compound	space group	case	method	remark	result
LiSbO₂	#99	isolated sheet, thickness of 2 layers	rev-vdW-DF2	-	electron affinity 3.57 eV
ordered Sn₀.₅Si₀.₅O₂	#65	neutral Sn_Si defect, relative to the pure elements, supercell of 24 atoms	MACE-MPA-0 (machine-learned potential)	-	defect formation energy 3.11 eV
NbNaO₃	-	film, in (101̄1) orientation,, film thickness ~9 Å	PBE	-	lattice constant a 5.384 Å; lattice constant b 6.138 Å; mean distance to the nearest neighbour 1.966 Å; height between the outermost atoms 8.459 Å
zinc-blende AlP	F-43m	(110) surface, 7.8 Å film	r2SCAN	doubtful: it includes the strain energy of another functional's geometry	surface energy 1.03 J/m2